Calculated properties

According to r²SCAN+U, CdCo2F6 (#162) has an antiferromagnetic transition temperature of 11 K, a mean-field ordering temperature of 19 K, a Curie–Weiss temperature of 15 K, an energy span of the magnon dispersion of 6.4 meV, a maximum magnon velocity of 0.31 km s⁻¹ and a slowest spin-wave velocity vsw of 0.22 km s⁻¹.
At the r²SCAN+U level, betaII-Li2FeSiO4 shows an antiferromagnetic transition temperature of 8.7 K, a mean-field ordering temperature of 16 K, a Curie–Weiss temperature of -18 K, an energy span of the magnon dispersion of 2.4 meV and a maximum magnon velocity of 1.4 km s⁻¹. In experiments on it, the Néel temperature is 25 K (Pmn21) and the Curie-Weiss temperature is -93.5 K (Pmn21).